DFT results

* Hf2 Sn1 Zn2 (Cmmm): r2SCAN interband ε2 (0.5 eV) 24, interband ε2 (0.75 eV) 37, interband ε2 (1 eV) 40, interband ε2 (1.25 eV) 33, interband ε2 (1.5 eV) 29, interband ε2 (2 eV) 23
* Al1 Ba6 Zn1 (I4/mmm): r2SCAN density 3.79 g/cm³
* Ca1 Ga1 Rh3 Zn1 (P-6m2): r2SCAN resistivity times mean free path along worst axis 19.6 ×10⁻¹⁶ Ω m²
* In1 Mg3 Sc1 (R3m): r2SCAN permittivity at 633 nm (ε1) -8.9, permittivity at 633 nm (ε2) 23